With harmonic transition-state theory on optB88-vdW//rev-vdW-DF2, we obtain for the reaction Rh(cod)(Cp)* → Rh(cyclo[CH2CH2CHCHCH2CHCHCH])(Cp)* + H* on Rh(111) precovered with 7.6 CO per nm² (1.57 nm² cell, cod: 1,5-cyclooctadiene) (remark: the same calculation in rev-vdW-DF2 missed its lab check on clean surfaces' barriers; the barrier may be too high, as the path starts above the reactants' lowest state; may be too fast, as any rise to the separated fragments isn't counted) a log10 of the forward rate constant in s⁻¹ (200 °C) of 4.6, a log10 of the forward rate constant in s⁻¹ (300 °C) of 6.2 and a log10 of the forward rate constant in s⁻¹ (400 °C) of 7.3.

Calculations on a pair of substitutional copper (replacing ruthenium) and interstitial oxygen atoms in Ru [P6$_{3}$/mmc, no. 194] (96-site cell, d$_{pair}$ = 3.10 Å, 2 host neighbors in common, CN(O–Ru) = 4) with r2SCAN meta-GGA yield a shortest O-Ru distance of 1.88 Å.

Calculations on a Ga atom (with a share of the trapped electrons; neighbours O at 1.87, 1.88 and 1.91 Å; nearest metal Ga at 2.40 Å; 3.31 Å from the defect) at interstitial H (charge -1; as a hydroxyl; nearest metals Ga at 2.3 Å, Ga at 2.3 Å, Ga at 2.4 Å, Ga at 2.5 Å and Ga at 2.9 Å) in non-crystalline Ga$_{2}$O$_{3}$ with LAK on r2SCAN geometries (remark: such values missed their lab check; a learned potential made the glass; metals trap two of the electrons; includes a lasting rearrangement of the glass) yield a quadrupole coupling C_Q of ⁷¹Ga of -25.8 MHz and a field-gradient asymmetry η of 0.34.

With r2SCAN meta-GGA, we obtain for a Zn atom (bonded to 4 O; 3.14 Å from the defect) at interstitial H (charge +1; as a hydroxyl; nearest metals Zn at 2.3 Å, Zn at 2.4 Å, Zn at 2.4 Å, Ga at 2.6 Å and Zn at 3.1 Å) in amorphous Ga-Zn oxide (Ga:Zn = 1:5) (remark: such values missed their lab check; a learned potential made the glass; includes a lasting rearrangement of the glass; the sign means little, as η is near 1) a quadrupole coupling C_Q of ⁶⁷Zn of 17.7 MHz and a field-gradient asymmetry η of 0.99.

With G₀W₀@r2SCAN + r2SCAN relaxation energies, we obtain for a Ge$_\text{Se}$ center in magnesium zinc selenide MgZn$_{7}$Se$_{8}$ [F-43m, no. 216] (ordered-alloy host, Wyckoff position 16e, coordinated by 4 Zn atoms (mean bond length 2.47 Å)) (remark: an unsure finite-size correction; may be too deep; the host's gap may be too narrow; not converged with the cell's size; not checked against measurements) a transition level above valence band (+4/+2) of 0.49 eV.

Calculations on a lone Na ad-atom on Mo(110) with transition-state theory on PBEsol with r2SCAN+rVV10's prefactor (remark: the same calculation in r2SCAN+rVV10 missed its lab check on barriers; only a scale, as the barrier is under 3 kT) yield a rate per path of hopping in the easiest direction (25 °C) of 2.4e+11 s⁻¹, a rate per path of hopping in the easiest direction (100 °C) of 3.3e+11 s⁻¹, a rate per path of hopping in the easiest direction (250 °C) of 4.7e+11 s⁻¹ and a rate per path of hopping in the easiest direction (400 °C) of 5.8e+11 s⁻¹.

Calculations on a surface O atom (bonded to Zn and Ga, and to Ta of the adsorbate; 0.6 Å below the adsorbate-free surface's top heavy atom) beside the adsorbed product of the step O-H* + Ta(NtBu)(NEt2)3 → O-Ta(NtBu)(NEt2)2* + HNEt2 on am-InGaZnO$_{4}$ with a surface OH concentration of 6.9 per nm² (adsorption density 0.86 nm⁻²) with r2SCAN+rVV10 (remark: one small patch, and a learned potential made the glass; the surface is metastable, as it has a lower form; the product may have lower forms) yield a bond length O-Zn of 1.88 Å, a bond length O-Ga of 1.93 Å and a bond length O-Ta (to the adsorbate) of 2.08 Å.

Calculations on an O vacancy (charge 0; 4.6 Å into the amorphous SiO2 from the interface; nearest its centre are Si at 1.3 Å, Si at 1.4 Å and O at 2.2 Å) in a stack of monoclinic HfO$_{2}$(001) slab supported on non-crystalline SiO$_{2}$ with PBEsol on HSE06 geometries (remark: atoms' shifts narrowly missed their lab check; one small model of the interface) yield an initial-state Si 2p binding-energy shift caused by the defect (one atom 1.3 Å from the defect's centre) of -0.29 eV, an initial-state Si 2p binding-energy shift caused by the defect (one atom 1.4 Å from the defect's centre) of -0.25 eV, an initial-state O 1s binding-energy shift caused by the defect (mean over 2 atoms 2.2 Å from the defect's centre) of 0.06 eV, an initial-state O 1s binding-energy shift caused by the defect (one atom 2.4 Å from the defect's centre) of -0.03 eV, an initial-state O 1s binding-energy shift caused by the defect (one atom 2.6 Å from the defect's centre) of -0.01 eV and an initial-state O 1s binding-energy shift caused by the defect (one atom 2.7 Å from the defect's centre, the lower in value of 2 sorts there) of -0.07 eV.

With RPBE on rescaled r2SCAN geometries, we obtain for N at a vacancy trap site in Re [P6$_{3}$/mmc, no. 194] (remark: not checked against measurements) a log10 of the vacancies per host atom needed to trap half of the N (100 °C) of -14.4, a log10 of the vacancies per host atom needed to trap half of the N (400 °C) of -8.3 and a log10 of the vacancies per host atom needed to trap half of the N (800 °C) of -5.5.

With HSE06-D3(BJ)//r2SCAN+rVV10 with a ωB97M-V cluster correction, we obtain for the etch step (*Si)3CH + HF(g) → (*Si)3CF + H2(g) (HF replacing H) on 4H-SiC(000-1), with one H on each top C atom (0.98 nm² cell) (remark: not checked against measurements; on the hexagonally stacked one of this polytype's two terraces) an adsorption energy before reaction (negative if bound) of -0.18 eV, a reaction energy (from the separated reactants to the separated products) of 1.49 eV, a reaction energy (from the separated reactants to the adsorbed products, before desorption) of 1.41 eV and a desorption energy of the gaseous product of 0.07 eV.

Calculations on the reaction Zr* + 4 F* + 2 SiBr4(g) → ZrF2Br2(g) + 2 SiFBr3(g) at the added Zr atom (originally bonded to 6 F) on β-ZrF$_{4}$(100) bearing one additional ZrF$_{4}$ unit (periodic surface cell, 1.54 nm² in area) with HSE06-D3(BJ)//r2SCAN+rVV10 (remark: r2SCAN+rVV10 missed its lab check on which materials etch) yield an overall reaction energy per atom removed of 1.06 eV.

With r2SCAN meta-GGA, we obtain for an O atom (bonded to 4 In; 3.11 Å from the defect) at an O vacancy holding one H (charge -1; as H on metal; the missing O was bonded to 2 In and 1 Ga; nearest metals Ga at 1.9 Å, In at 2.3 Å, In at 2.3 Å, In at 3.3 Å and In at 3.5 Å) in amorphous In-Ga-Zn-O (In:Ga:Zn = 3:2:1) (remark: not checked against measurements; a learned potential made the glass; it may ionize in a larger cell; metals trap two of the electrons, and in HSE06 such forms are almost never as stable as charge +1; without the cell's charged background, about 0.2 eV higher per unit of positive charge; with the core hole its sign may differ) an initial-state O 1s binding-energy shift (relative to its element's mean in the defect-free film) of 0.17 eV and an initial-state O 1s binding-energy shift (relative to the same atom without the defect) of 0.09 eV.

Calculations on the Zr_Ti defect 1.3 Å beneath the Al-terminated (110) surface of Al$_{3}$Ti with BEEF-vdW on rescaled rev-vdW-DF2 geometries (remark: the same calculation in rev-vdW-DF2 missed its lab check on pure metals) yield a substitution energy (Zr taken from solid Zr, Ti returned to solid Ti) of -0.11 eV and a segregation energy (from the like site 4.0 Å deep, negative if this site is favored) of -0.03 eV.

With HSE06 on r2SCAN geometries, we obtain for an O atom (bonded to 2 Ga and 2 Zn; 2.55 Å from the defect) at interstitial H (charge +1; as a hydroxyl; nearest metals Ga at 2.3 Å, Ga at 2.4 Å, Zn at 2.5 Å, Zn at 2.6 Å and Ga at 3.1 Å) in amorphous In-Ga-Zn-O (In:Ga:Zn = 1:4:1) (remark: such values missed their lab check; a learned potential made the glass) a quadrupole coupling C_Q of ¹⁷O of 1.86 MHz.

Calculations on the aqueous oxidation of the Ge-Si bond of GeH2(SiH3)-SiH3 (a cluster model of SiGe) by H2O2 (1 further explicit water, etchant at 1 mol/L, an alternative to the lowest path found, one-step oxidation) with r2SCAN-D4/SMD//B3LYP-D4 (remark: this method missed its lab check; ωB97M-V's barriers for Ge and SiGe are far above those from measured etch rates) yield a Gibbs energy barrier at 25 °C (largest rise from the reactants or any minimum reached first) of 137.7 kJ/mol.

Calculations on the reaction Zn(C2H5)2(g) + H* → ZnC2H5* + C2H6(g) (exchange with a surface group; the molecule's C atom bonds to the surface group's H atom, and the rest of the molecule stays on the surface) at a surface N adatom on H-covered GaN(0001) surface with (2×2) periodicity and N adatoms (slab model with a 1.05 nm² lateral cell) with RPBE//r2SCAN+rVV10 (remark: not checked against measurements; a lower path may exist) yield an activation barrier (from the adsorbed state) of 1.40 eV, a transition-state energy (relative to the separated reactants) of 1.94 eV, a reverse barrier (from the adsorbed products) of 2.38 eV and an overall barrier (largest rise from any state to a later one, desorption included) of 1.94 eV.

Calculations on one Nb atom on a free-standing 1H-MoSe$_{2}$ sheet with an O impurity on one Se site of the upper surface with RPBE on r2SCAN+rVV10 geometries (remark: the same calculation in r2SCAN+rVV10 missed its lab check; at its deepest site the atom has taken the place of one Mo, which it pushed off; a lower state that displaces an atom of the sheet isn't counted) yield a binding energy (at its deepest site, against the free atom, positive if bound) of 3.19 eV and an energy relative to an adatom on the pristine sheet (at its deepest site) of -1.49 eV.

With r2SCAN + T-matrix, we obtain for a Hf$_\text{B}$ center in cubic BAs [F-43m, no. 216] (q = +1, Hf displaced from the lattice site after relaxation) (remark: not checked against measurements) a lowest resonant phonon-scattering frequency (sharp or broad, from the scattering phase shifts) of 2.3 THz.

Calculations on Ag-for-Cu substitution at the Al-terminated θ-CuAl$_{2}$(001)‖TiN(001) coincidence interface (solute coverage 1 atom per 0.72 nm², 1:4 coincidence cell, 0° rotation, TiN strained 0.3% and 0.3%) with r2SCAN meta-GGA (remark: this method missed its lab check; an idealized interface, with no sites tried inside the TiN) yield a Rice-Wang change in the work of separation per solute atom (negative if embrittling) (solute on the TiN fracture surface) of 2.06 eV and a change in the work of separation per area (solute on the TiN fracture surface) of 0.46 J/m².

With r2SCAN with HSE06 band edges, we obtain for a Hf$_\text{Zn}$ center in magnesium zinc selenide MgZn$_{3}$Se$_{4}$ [P-43m, no. 215] (ordered alloy) (remark: such peaks were too low in GaN) an emission peak if radiative (hole capture at charge +1) of 1.57 eV.

With PBE0-D4//rev-vdW-DF2, we obtain for solid Cr(C9H10O)(CO)3 (C9H10O has SMILES CC1COc2ccccc21) (molecular crystal, space group C2/c, 8 formula units per primitive cell) (remark: the same calculation in rev-vdW-DF2 missed its lab check on differences between like compounds) a static sublimation energy (no vibrations) of 106.1 kJ/mol, a sublimation enthalpy at 298 K (estimated as the static energy minus 2RT) of 101.2 kJ/mol and a D4 dispersion part of the static sublimation energy of 95.4 kJ/mol.

With PBEsol ΔSCF on r2SCAN+rVV10 geometries, we obtain for an O atom (in FeHO; bonded to H and Fe; accepting an H bond from O) of the adsorbed product of the step O-Fe(C5H5)* + H2O → O-Fe(OH)* + CpH (earlier: FeCp2 binds at O-H and loses Cp as CpH) on (101) face of alpha-cristobalite SiO$_{2}$ carrying 4.9 hydroxyls per square nanometre as single silanols (adsorption density 0.61 nm⁻²) (remark: its lab check passed, but had no case like this; the product may have lower forms) a core-level O 1s binding energy (from the vacuum level of the adsorbate-free surface, calibrated to one measured line) of 537.20 eV and a core-level O 1s binding-energy shift (relative to the substrate's own line) of -0.75 eV.

With harmonic transition-state theory on r2SCAN+rVV10//rev-vdW-DF2, we obtain for the reaction HCHO* → HCO* + H* on Ir(111) precovered with 2.9 PF3 per nm² (1.03 nm² cell) (remark: the same calculation in rev-vdW-DF2 missed its lab check on clean surfaces' barriers; the saddle is mainly another motion than the bond's breaking) a log10 of the forward rate constant in s⁻¹ (200 °C) of 12.0, a log10 of the forward rate constant in s⁻¹ (300 °C) of 12.1, a log10 of the forward rate constant in s⁻¹ (400 °C) of 12.3 and a log10 of the backward rate constant in s⁻¹ (300 °C, per site at unit coverages) of 4.7.

Calculations on an O atom (bonded to 1 Ga and 2 Zn; 2.68 Å from the defect) at an O vacancy holding one H (charge -1; as H on metal; the missing O was bonded to 1 In and 2 Ga; nearest metals Ga at 1.9 Å, Ga at 1.9 Å, Zn at 3.0 Å, Ga at 3.1 Å and Ga at 3.2 Å) in amorphous In-Ga-Zn-O (In:Ga:Zn = 1:2:1) with LAK on r2SCAN geometries (remark: such values missed their lab check; a learned potential made the glass; it may ionize in a larger cell; metals trap two of the electrons, and in HSE06 such forms are almost never as stable as charge +1; includes a lasting rearrangement of the glass) yield a quadrupole coupling C_Q of ¹⁷O of 4.55 MHz.